Computed values

When aluminium difluoride (space group Imma, No. 74) (face: (0 1 0)) is calculated with r2SCAN meta-GGA (remark: with most of the surface rearranged), the share of the equilibrium shape on {010} is 19 %.